{"formula": "the product complex of the gas-phase ligand exchange TiH3F + SiH4 → TiH4 + SiH3F", "case": "singlet", "xc": "ωB97X-D3(BJ)", "Ti–F distance (bond broken in the reaction) [angstrom]": 3.67, "Mayer bond order of the reaction's scissile Ti–F bond": 0.02, "Si–H distance (bond broken in the reaction) [angstrom]": 3.36, "Mayer bond order of the reaction's scissile Si–H bond": 0.00, "r(Ti–H) for the bond made in the reaction [angstrom]": 1.70, "bond order (Mayer) of the Ti–H bond formed on going from reactants to products": 0.96}
{"formula": "transition state for the protolysis reaction TiF4 + CH3C(O)OH → Ti(CH3C(O)O)F3 + HF in the gas phase", "case": "singlet reaction channel", "xc": "ωB97X-D3(BJ)", "d(Ti–F) of the breaking bond [angstrom]": 2.28, "MBO(Ti–F) for the breaking bond": 0.29, "d(H–O) of the breaking bond [angstrom]": 1.63, "MBO(H–O) for the breaking bond": 0.11, "interatomic distance R(Ti-O) of the incipient bond [angstrom]": 1.97, "Mayer bond order (MBO) of the Ti–O bond being formed": 0.91}